Computed values

crystal	system	method	remark	result
Sn on In's site with added H near the interface of amorphous HfO2 on amorphous In3GaZn2O8	6.6 Å into the amorphous In3GaZn2O8 from interface 1	r2SCAN meta-GGA	one site in one model; this method missed its lab check	O–H bond length in charge state +2 0.971 Å; harmonic wavenumber of the O-H stretching vibration for charge state +2 3652 cm-1; anharmonic ν(O-H), q = +2 3461 cm-1; harmonic O-D stretching-mode wavenumber in the +2 charge state 2658 cm-1; anharmonic O-D stretch wavenumber at charge state +2 2557 cm-1
Al in place of Ga with additional H near the interface of amorphous SiO2 atop amorphous InGaZnO4 in model 2	2.3 Å into the amorphous InGaZnO4 from interface 1	r2SCAN meta-GGA	one site in one model; this method missed its lab check	O–H bond length in charge state +1 0.963 Å; harmonic wavenumber of the O-H stretching vibration for charge state +1 3772 cm-1; anharmonic ν(O-H), q = +1 3591 cm-1; harmonic O-D stretching-mode wavenumber in the +1 charge state 2746 cm-1; anharmonic O-D stretch wavenumber at charge state +1 2649 cm-1